Computed values

## a-InGaZnO (In:Ga:Zn = 1:3:2), Ga atom (bonded to 4 O; 3.81 Å from the defect) at interstitial H (charge +1; as a hydroxyl; nearest metals Ga at 2.4 Å, In at 2.7 Å, In at 2.7 Å, Ga at 3.0 Å and Zn at 3.3 Å)
r2SCAN meta-GGA results
remark: not checked against measurements; a learned potential made the glass; without the cell's charged background, about 0.2 eV higher per unit of positive charge; with the core hole its sign may differ
Ga 1s binding energy shift without final-state effects, relative to the Ga average in the defect-free film: -0.02 eV
initial-state Ga 1s core-level binding energy shift relative to the same atom in the defect-free structure: 0.04 eV

## a-InGaZnO (In:Ga:Zn = 1:3:6), O atom (bonded to 1 In and 3 Zn; 3.89 Å from the defect) at interstitial H (charge -1; as a hydroxyl; nearest metals Zn at 2.4 Å, Ga at 2.4 Å, Zn at 2.6 Å, Ga at 2.9 Å and Zn at 3.2 Å)
LAK on r2SCAN geometries results
remark: such values missed their lab check; a learned potential made the glass; it may ionize in a larger cell; metals trap two of the electrons, and in HSE06 such forms are almost never as stable as charge +1
¹⁷O NMR quadrupolar coupling parameter C_Q: -1.76 MHz